{"formula": "zinc-blende AsGa", "case": "complex formed by the As vacancy and a substitutional Be impurity at the Ga site, charge +1, spin 1/2, about Cs symmetry, nucleus: Ga with 4 As at 2.45 to 2.48 Å, 4.04 Å from the atom with the most spin, mean of 2 alike", "xc": "DD-PBE0 on HSE06 geometries", "remark": "this charge is never the stable one; the isotropic part lacks core polarization", "⁶⁹Ga isotropic hyperfine coupling [MHz]": 53.9, "⁶⁹Ga anisotropic hyperfine parameter b (A∥ = a + 2b) [MHz]": 4.12}
{"formula": "hexagonal GaN", "case": "complex formed by a substitutional P impurity at the N site and a substitutional F impurity at the N site, charge +1, spin 1/2, about C1 symmetry, nucleus: Ga with 2 N at 1.92 Å and 1 P at 2.23 Å, with the most spin", "xc": "PBEsol on HSE06 geometries", "remark": "this charge is never the stable one; the isotropic part lacks core polarization", "⁶⁹Ga isotropic hyperfine coupling [MHz]": 1146, "⁶⁹Ga anisotropic hyperfine parameter b (A∥ = a + 2b) [MHz]": 74.0}
{"formula": "zinc-blende GaP", "sg": "F-43m", "case": "substitutional Ti impurity at the Ga site, charge 0, spin 1/2, about D2 symmetry, nucleus: Ga with 4 P at 2.36 to 2.37 Å, 3.88 Å from the atom with the most spin, mean of 4 alike", "xc": "HSE06 hybrid DFT", "remark": "the isotropic part lacks core polarization", "⁶⁹Ga isotropic hyperfine coupling [MHz]": 2.68, "⁶⁹Ga anisotropic hyperfine parameter b (A∥ = a + 2b) [MHz]": -0.41}
{"formula": "β-Ga2O3", "sg": "C2/m", "case": "Ge on Ga's site next to interstitial O, charge 0, spin 1/2, on the Ga site with 4 O at a mean 1.84 Å, about C1 symmetry, nucleus: Ga with 5 O at 1.86 to 1.99 Å, 1.99 Å from the atom with the most spin", "xc": "r²SCAN on HSE06 geometries", "remark": "this charge is never the stable one; the isotropic part lacks core polarization; in a test radical the isotropic part was over 25% off the all-electron value", "⁶⁹Ga isotropic hyperfine coupling [MHz]": -54.8, "⁶⁹Ga anisotropic hyperfine parameter b (A∥ = a + 2b) [MHz]": 1.88}
{"formula": "MgO", "sg": "Fm-3m", "case": "Ga on Mg's site next to a vacancy of Mg, charge +1, spin 1, about C2v symmetry, nucleus: Ga with 6 O at 1.97 to 2.10 Å, part of the defect, 3.57 Å from the atom with the most spin", "xc": "DD-PBE0 on HSE06 geometries", "remark": "the isotropic part lacks core polarization", "⁶⁹Ga isotropic hyperfine coupling [MHz]": -1.70, "⁶⁹Ga anisotropic hyperfine parameter b (A∥ = a + 2b) [MHz]": 0.21}
{"formula": "GaInO4Zn", "sg": "P2/m", "case": "substitutional Rh impurity at the Ga site, Ga and Zn ordered in rows, charge -1, spin 1/2, about Cs symmetry, nucleus: Ga with 5 O at 1.87 to 2.15 Å, 5.51 Å from the atom with the most spin", "xc": "DD-PBE0 on HSE06 geometries", "remark": "rough, as it's sensitive to the k-mesh; the isotropic part lacks core polarization", "⁶⁹Ga isotropic hyperfine coupling [MHz]": 5.80, "⁶⁹Ga anisotropic hyperfine parameter b (A∥ = a + 2b) [MHz]": 0.46}
{"formula": "2H-AlN", "case": "complex formed by a substitutional Y impurity at the Al site and a substitutional Ga impurity at the Al site, charge +1, spin 1/2, about C1 symmetry, nucleus: Ga with 4 N at 1.90 to 1.97 Å, part of the defect, 1.97 Å from the atom with the most spin", "xc": "PBEsol on HSE06 geometries", "remark": "the isotropic part lacks core polarization", "⁶⁹Ga isotropic hyperfine coupling [MHz]": -55.2, "⁶⁹Ga anisotropic hyperfine parameter b (A∥ = a + 2b) [MHz]": 4.10}